Simulation summary

r2SCAN run on CrFeRh14 in P4/mmm, neutral Rh vacancy (site 5 of 5), 32-atom cell (remark: doubtful) finished: electronic DOS in a window of about ±0.4 eV centered on the Fermi energy = 1.192 states/eV per atom, spin polarisation of the electronic states near the Fermi level = 7.07 %, total spin moment m_s of the cell = 8.706 μ_B, largest on-site spin moment = 3.449 μ_B
LDA run on Ga8Al3 in C2/m, #12 finished: electronic DOS in a window of about ±0.4 eV centered on the Fermi energy = 0.370 states/eV per atom
LDA run on MgAg2Zn in Fm-3m, #225, Ca substituting for Mg, 1 out of 8 finished: electronic DOS in a window of about ±0.4 eV centered on the Fermi energy = 0.277 states/eV per atom
r2SCAN run on Zr5Sn3N in P63/mcm, #193, neutral Zr vacancy (17-fold site), 36-atom host supercell finished: electronic DOS in a window of about ±0.4 eV centered on the Fermi energy = 0.524 states/eV per atom
PBEsol run on Sn3Si4Ge7 in Imm2, #44, neutral Ge antisite on the Si site (site 1 of 4), 28-atom host supercell finished: electronic DOS in a window of about ±0.4 eV centered on the Fermi energy = 0.073 states/eV per atom
HSE06 run on Sr3BiO6 in R-3, Sn substituting for Bi (site 2 of 2), 1 in 4 finished: electronic DOS in a window of about ±0.4 eV centered on the Fermi energy = 0.769 states/eV per atom
r²SCAN+SOC run on Ba2CuO3 in Immm, #71, Bi substituting for Cu, 20% Bi doping (remark: doubtful: the cells may differ in a second way, such as a distortion that only some of them made, so their differences needn't come from the stated change) finished: electronic DOS in a window of about ±0.4 eV centered on the Fermi energy = 0.172 states/eV per atom
vdW-DF-C09 run on FeAl3Si2 in Pbcn, #60, Ge substituting for Al (10-fold site), 1 out of 12 (remark: doubtful) finished: electronic DOS in a window of about ±0.4 eV centered on the Fermi energy = 0.255 states/eV per atom
LDA run on La8Sb3As2S3 in C2/m finished: electronic DOS in a window of about ±0.4 eV centered on the Fermi energy = 0.375 states/eV per atom
mBEEF run on Cu2Sb-type manganese aluminum germanide in P4/nmm, #129 finished: electronic DOS in a window of about ±0.4 eV centered on the Fermi energy = 0.365 states/eV per atom, spin polarisation of the electronic states near the Fermi level = 13.56 %, largest on-site spin moment = 2.272 μ_B; vs experimental value: ordered moment = 1.7 μB (Cu2Sb type, for Mn, M(I) site)
WC run on In2Ga6As6BiP in Pm, #6 finished: electronic DOS in a window of about ±0.4 eV centered on the Fermi energy = 0.067 states/eV per atom
GAM run on Ba2Pd6SnSb in C2/m, #12, neutral Ba vacancy, 30-atom host supercell finished: electronic DOS in a window of about ±0.4 eV centered on the Fermi energy = 0.449 states/eV per atom